## TaTiGe2Si2 [C2]
PBEsol results
room-temperature resistivity: 14.3 uOhm cm

## antiperovskite Mn3NPt
r²SCAN results
remark: not the ground state
magnetic moment: 2.22 Bohr magnetons per atom

## O4PtRu [Cmmm], biaxially strained by +1.2% in the (001) plane
HISS results
V/N: 10.5 Å3/atom

## rhombohedral CuLaO3
PBEsol+DMFT results
largest long-lived d-shell local moment in the paramagnetic state: 0.111 Bohr magnetons
largest unscreened (instantaneous) d-shell local moment: 0.941 Bohr magnetons
mass enhancement m*/m: 1.322

## InTaO4 [C2/m], -0.75% uniaxial strain along [010]
r²SCAN results
minimum optical phonon frequency ω_min at the Γ point (imaginary modes negative): 72.22 1/cm
average high-frequency dielectric constant: 3.920
mean long-wavelength refractive index: 1.980

## B2Al3P2As3 [R3m]
HSE06 results
computed band-gap energy: 1.29 eV

## ordered Ba0.5Ca0.5InAlTe4 [P422], biaxially strained by -3% in the (001) plane
rSCAN results
strain energy: 11.16 meV/atom
mean biaxial stress (tension positive): -1.712 GPa

## Ca2CuInS4 [I-42m]
r²SCAN results
V/N: 25.8 Å3/atom

## TiW [Imma]
PBEsol results
near-Fermi-level density of states (DOS, window half-width ≈ 0.2 eV): 1.155 states/eV per atom
average v_F: 3.535 10⁵ m/s
direction-averaged Drude plasma frequency: 5.425 eV
⟨ρλ⟩ (orientational average): 7.305 10⁻¹⁶ Ω m²

## InN [F-43m], -1% uniaxial strain along [110]
WC results
strain energy: 0.642 meV/atom
σ_uniaxial (tensile > 0): -1.287 GPa

## ordered Ba0.5Ca0.5N6 [Pm]
optB88-vdW results
V/N: 14.7 Å3/atom

## CsF4O2OsRb [Cm], biaxially strained by +1.5% in the (001) plane
HSE06 results
computed band-gap energy: 3.20 eV